1. Ge₂Te₃ (P1): r2SCAN+rVV10 mean atomic volume 35 Å³/atom
2. Nb₂N₃ (Pnma): DFT (r2SCAN) mean atomic volume 10 Å³/atom